According to DFT-r2SCAN, Zr4W2Al3C3 in C2/c has an average QTAIM atomic volume of Zr of 13.8 Å³, an average QTAIM atomic volume of W of 18.8 Å³, an average QTAIM atomic volume of Al of 18.9 Å³ and an average QTAIM atomic volume of C of 11.9 Å³. At the r2SCAN+rVV10 level, K3Rh2Cl9 in P63/mmc shows an average QTAIM atomic volume of K of 21.6 Å³, an average QTAIM atomic volume of Rh of 13.1 Å³ and an average QTAIM atomic volume of Cl of 28.2 Å³. At the DFT-r2SCAN level, monoclinic Ba3Mg7Pt4 in C2/m shows an average QTAIM atomic volume of Ba of 27.2 Å³, an average QTAIM atomic volume of Mg of 10.5 Å³ and an average QTAIM atomic volume of Pt of 46.5 Å³. At the r2SCAN+rVV10 level, Ba2CuAs2 in C2/m shows an average QTAIM atomic volume of Ba of 27.8 Å³, an average QTAIM atomic volume of Cu of 18.3 Å³ and an average QTAIM atomic volume of As of 32.4 Å³. At the DFT-r2SCAN level, MnZn2 in P6/mmm shows an average QTAIM atomic volume of Mn of 13.2 Å³ and an average QTAIM atomic volume of Zn of 14.9 Å³. According to DFT-r2SCAN, orthorhombic La2Pd5Au5 in Pmmm has an average QTAIM atomic volume of La of 21.8 Å³, an average QTAIM atomic volume of Pd of 17.7 Å³ and an average QTAIM atomic volume of Au of 20.7 Å³. At the DFT-r2SCAN level, trigonal GdYAg2O4 in P-3m1 shows an average QTAIM atomic volume of Ag of 24.3 Å³, an average QTAIM atomic volume of Gd of 14.7 Å³, an average QTAIM atomic volume of Y of 12.8 Å³ and an average QTAIM atomic volume of O of 14.7 Å³. According to DFT-r2SCAN, tetragonal Nb2CoRh in P4/mmm has an average QTAIM atomic volume of Nb of 14.0 Å³, an average QTAIM atomic volume of Co of 14.3 Å³ and an average QTAIM atomic volume of Rh of 17.8 Å³. At the r2SCAN+rVV10 level, monoclinic YIn5I8 in C2 shows an average QTAIM atomic volume of Y of 16.9 Å³, an average QTAIM atomic volume of In of 31.6 Å³ and an average QTAIM atomic volume of I of 46.4 Å³. According to r2SCAN+rVV10, RbK2InSb2 in Ibam has an average QTAIM atomic volume of Rb of 33.4 Å³, an average QTAIM atomic volume of K of 26.5 Å³, an average QTAIM atomic volume of In of 25.8 Å³ and an average QTAIM atomic volume of Sb of 62.6 Å³. According to r2SCAN+rVV10, monoclinic NiN2S2 in C2/m has an average QTAIM atomic volume of Ni of 9.0 Å³, an average QTAIM atomic volume of N of 17.3 Å³ and an average QTAIM atomic volume of S of 23.2 Å³. At the r2SCAN+rVV10 level, BaS2 in I4/mcm shows an average QTAIM atomic volume of Ba of 26.3 Å³ and an average QTAIM atomic volume of S of 27.7 Å³. At the DFT-r2SCAN level, rhombohedral Hf8C4N in R-3m shows an average QTAIM atomic volume of Hf of 15.7 Å³, an average QTAIM atomic volume of C of 14.0 Å³ and an average QTAIM atomic volume of N of 12.8 Å³. According to r2SCAN+rVV10, rhombohedral K4CePu3S8 in R-3m has an average QTAIM atomic volume of K of 21.1 Å³, an average QTAIM atomic volume of Ce of 20.3 Å³, an average QTAIM atomic volume of Pu of 20.9 Å³ and an average QTAIM atomic volume of S of 33.2 Å³. According to DFT-r2SCAN, monoclinic VCr3As4 in P2/m has an average QTAIM atomic volume of V of 11.0 Å³, an average QTAIM atomic volume of Cr of 11.0 Å³ and an average QTAIM atomic volume of As of 22.5 Å³. According to DFT-r2SCAN, orthorhombic Y5PtIn2 in Pbam has an average QTAIM atomic volume of Y of 18.9 Å³, an average QTAIM atomic volume of Pt of 41.2 Å³ and an average QTAIM atomic volume of In of 42.4 Å³.